{"formula": "tetragonal PdWHf2", "sg": "P4/mmm", "case": "ε_[110] = +1.5%, uniaxial", "xc": "PBEsol", "volume per atom [Å3/atom]": 18}
{"formula": "Na4ZnAs2", "sg": "R-3m", "xc": "PBEsol", "volume per atom [Å3/atom]": 27}